Computed values

Compound & Space group & System & Theory & Remark & Result \\
\hline
hexagonal Ru (ruthenium) & P6$_3$/mmc, hexagonal & isolated 0.7 nm thick (10$\bar{1}$0) slab, 6 atomic planes, Ru termination top and bottom with bulk-truncated d$_{12}$ = 0.78 Å, ordered F adsorption on the top side, coverage 8.7 atoms/nm², 300 K, I ∥ [1$\bar{2}$10], site-projected within atomic spheres & DFT (r2SCAN) & magnetic here, unlike the bulk, perhaps spuriously; functionals differ widely on its moments & proportion of the total ballistic conductance G$_{bal}$ in the fluorine adlayer 2.3 %; ballistic conductance projected onto layer 1 from the top, normalized to the total 18.6 %; ballistic conductance projected onto layer 2 from the top, normalized to the total 15.2 %; ballistic conductance projected onto layer 3 from the top, normalized to the total 13.5 %; ballistic conductance projected onto layer 4 from the top, normalized to the total 14.2 %; ballistic conductance projected onto layer 5 from the top, normalized to the total 17.6 % \\
cubic CoSi (cobalt monosilicide) & P2$_1$3, cubic & isolated [100] nanowire with a diameter of 1.21 nm, made, periodic Co$_{24}$Si$_{24}$ cell of 48 atoms, current parallel to the wire at 300 K, weighted by atomic-sphere projections & DFT (r2SCAN) & magnetic here, unlike the bulk, perhaps spuriously; functionals differ widely on its moments; the k-mesh may miscount a channel & fraction of the ballistic conductance carried by undercoordinated atoms 63.0 % \\
cubic Nb (niobium) & Im$\bar{3}$m, cubic & isolated 0.7 nm thick (110) slab, 3 ML, T = 300 K, I ∥ [1$\bar{1}$$\bar{1}$], atomic-sphere projection & DFT (r2SCAN) & - & ballistic conductance projected onto layer 1 from the top, normalized to the total 39.5 %; ballistic conductance projected onto layer 2 from the top, normalized to the total 21.0 % \\
cubic NiAl (nickel monoaluminide) & Pm$\bar{3}$m, cubic & isolated 3.04 nm thick (110) slab, 15-atomic-layer slab, ordered N adsorption on the top side at 8.6 × 10¹⁴ atoms/cm², conduction along [001] at 300 K, site-projected within atomic spheres & DFT (r2SCAN) & the adsorbed layer is unstable against desorbing as molecules & G$_{layer}$/G$_{total}$ (ballistic, layer 6 from the top, Al/Ni) 6.5 %; G$_{layer}$/G$_{total}$ (ballistic, layer 7 from the top, Al/Ni) 6.4 %; G$_{layer}$/G$_{total}$ (ballistic, layer 8 from the top, Al/Ni) 6.3 %; G$_{layer}$/G$_{total}$ (ballistic, layer 9 from the top, Al/Ni) 6.6 %; G$_{layer}$/G$_{total}$ (ballistic, layer 10 from the top, Al/Ni) 6.5 %; G$_{layer}$/G$_{total}$ (ballistic, layer 11 from the top, Al/Ni) 6.1 % \\
tetragonal CuAl$_2$ (copper dialuminide) & I4/mcm, tetragonal & isolated 1.84 nm thick (110) slab, atomic layers: 17, termination: Al on both faces, as-cut spacing to next Al layer: 1.35 Å, temperature: 300 K, transport direction: [001], projection: atomic spheres & DFT (r2SCAN) & - & proportion of the total ballistic conductance G$_{bal}$ in atomic plane 1 from the top (a plane of aluminum) 5.7 %; proportion of the total ballistic conductance G$_{bal}$ in atomic plane 2 from the top (a plane of aluminum) 2.5 %; proportion of the total ballistic conductance G$_{bal}$ in atomic plane 3 from the top (a plane of copper) 13.0 %; proportion of the total ballistic conductance G$_{bal}$ in atomic plane 4 from the top (a plane of aluminum) 2.3 %; proportion of the total ballistic conductance G$_{bal}$ in atomic plane 5 from the top (a plane of aluminum) 5.5 %; proportion of the total ballistic conductance G$_{bal}$ in atomic plane 6 from the top (a plane of aluminum) 2.8 % \\
orthorhombic TiSi$_2$ (titanium disilicide) & Fddd, orthorhombic & isolated 0.62 nm thick (010) slab, with a the shortest axis and c the longest, 9 atomic layers, both faces Si-terminated and cut 0.72 Å above the next Ti layer, with 4.9 Cl atoms/nm² adsorbed in an ordered layer on the top face, 300 K, current along [100], by projection on atomic spheres & DFT (r2SCAN) & - & proportion of the total ballistic conductance G$_{bal}$ in the chlorine adlayer 1.8 %; proportion of the total ballistic conductance G$_{bal}$ in atomic plane 1 from the top (a plane of silicon) 2.4 %; proportion of the total ballistic conductance G$_{bal}$ in atomic plane 2 from the top (a plane of titanium) 25.7 %; proportion of the total ballistic conductance G$_{bal}$ in atomic plane 3 from the top (a plane of silicon) 2.8 %; proportion of the total ballistic conductance G$_{bal}$ in atomic plane 4 from the top (a plane of silicon) 1.7 %; proportion of the total ballistic conductance G$_{bal}$ in atomic plane 5 from the top (a plane of titanium) 22.1 % \\
cubic W (tungsten) & Im$\bar{3}$m, cubic & isolated [100] nanowire with a diameter of 1.27 nm, made, periodic cell of 25 atoms, current parallel to the wire at 300 K, weighted by atomic-sphere projections & DFT (r2SCAN) & - & fraction of the ballistic conductance carried by undercoordinated atoms 77.0 % \\
cubic CoSi$_2$ (cobalt disilicide) & Fm$\bar{3}$m, cubic & isolated 1.23 nm thick (111) slab, 12-atomic-layer slab, Si-terminated on both sides, unrelaxed spacing of 0.77 Å to the subsurface Co layer, ordered H adlayer (8.2 atoms/nm²) on the top surface, T = 300 K, transport along [10$\bar{1}$], projected onto atomic spheres & DFT (r2SCAN) & - & proportion of the total ballistic conductance G$_{bal}$ in the hydrogen adlayer 0.3 %; proportion of the total ballistic conductance G$_{bal}$ in atomic plane 1 from the top (a plane of silicon) 2.5 %; proportion of the total ballistic conductance G$_{bal}$ in atomic plane 2 from the top (a plane of cobalt) 13.0 %; proportion of the total ballistic conductance G$_{bal}$ in atomic plane 3 from the top (a plane of silicon) 1.7 %; proportion of the total ballistic conductance G$_{bal}$ in atomic plane 4 from the top (a plane of silicon) 1.6 %; proportion of the total ballistic conductance G$_{bal}$ in atomic plane 5 from the top (a plane of cobalt) 15.9 % \\
WC & P-6m2 & free-standing 0.43 nm thick (0001) film, 3 atomic layers, both faces W-terminated, 300 K, current along [11-20], by projection on atomic spheres & DFT (r2SCAN) & - & proportion of the total ballistic conductance G$_{bal}$ in atomic plane 1 from the top (a plane of tungsten) 45.9 %; proportion of the total ballistic conductance G$_{bal}$ in atomic plane 2 from the top (a plane of carbon) 8.1 % \\
hexagonal Os (osmium) & P6$_3$/mmc, hexagonal & isolated [0001] nanowire with a diameter of 1 nm, made, periodic cell of 24 atoms, current parallel to the wire at 300 K, weighted by atomic-sphere projections & DFT (r2SCAN) & magnetic here, unlike the bulk, perhaps spuriously; functionals differ widely on its moments & fraction of the ballistic conductance carried by undercoordinated atoms 79.0 % \\
cubic Pt (platinum) & Fm$\bar{3}$m, cubic & isolated 0.9 nm thick (111) slab, 4 ML, T = 300 K, I ∥ [10$\bar{1}$], atomic-sphere projection & DFT (PBEsol) & - & ballistic conductance projected onto layer 1 from the top, normalized to the total 23.7 %; ballistic conductance projected onto layer 2 from the top, normalized to the total 26.3 % \\
cubic Rh (rhodium) & Fm$\bar{3}$m, cubic & isolated 1.14 nm thick (100) slab, 6-atomic-layer slab, ordered N adsorption on the top side at 6.9 × 10¹⁴ atoms/cm², conduction along [011] at 300 K, site-projected within atomic spheres & DFT (r2SCAN) & - & proportion of the total ballistic conductance G$_{bal}$ in the nitrogen adlayer 1.2 %; ballistic conductance projected onto layer 1 from the top, normalized to the total 13.3 %; ballistic conductance projected onto layer 2 from the top, normalized to the total 18.7 %; ballistic conductance projected onto layer 3 from the top, normalized to the total 16.8 %; ballistic conductance projected onto layer 4 from the top, normalized to the total 13.9 %; ballistic conductance projected onto layer 5 from the top, normalized to the total 17.4 % \\